Computed values

With ωB97M-V/SMD//B3LYP-D4 with no outer waters, we obtain for aqueous [Pb(HPO4)(H2O)4] (roughly square pyramidal, singlet, ligand bound by 1 phosphoryl O, protonated at phosphoryl O; ligand, in any protonation state: phosphate) an intrinsic atomic orbital charge on Pb of 1.32 e, an intrinsic atomic orbital charge on the HPO4 ligand of -1.51 e, a mean intrinsic atomic orbital charge per water ligand of 0.05 e and an intrinsic atomic orbital charge on the most positive H of 0.423 e.